{"formula": "isolated Cu adatom on Cu(111) with 0.25 ML S", "xc": "RPBE", "remark": "not checked against measurements; the added element's arrangement is assumed", "adatom migration barrier for hopping in the most favorable direction [eV]": 0.553}